With r2SCAN, we obtain for Sn2OClF (space group Cmme, #67) a hole mass (along b) of 0.61 m_e, a hole mass (along a) of 3.5 m_e and a hole mass (along c) of 7.5 m_e.

With r2SCAN, we obtain for Ag3GeF9 (space group C2/c) an elastic constant (C46) of 2.3 GPa.

Calculations on NaPd3Sn2 (space group P6mm) with r2SCAN yield a volume of 20 Å³ per atom.

Calculations on CuRuLa4 (space group C2/c, #15) with r2SCAN yield an absorption of a small sphere in water (400 to 700 nm) of 17 μm²/μm³ and an absorption of a small sphere in water (700 to 1350 nm) of 4.4 μm²/μm³.

With r2SCAN+U, we obtain for MgCoTeO6 (space group P312) a largest spin moment within a sphere of 0.94 μB.

With r2SCAN, we obtain for Ti2MnTe4 (space group C2/m, #12) a quadrupole coupling size (Ti) of 15.9 MHz and a highest NQR line (Ti) of 3.40 MHz.

Calculations on ZnRh2W (space group P4/mmm, #123) with r2SCAN yield a colour CIELAB (L*) of 80, a colour CIELAB (a*) of 4, a colour CIELAB (b*) of -2 and a colour CIELAB (C*) of 4.

With r2SCAN+rVV10, we obtain for BaSr2InN (space group P4/mmm) a volume of 31 Å³ per atom.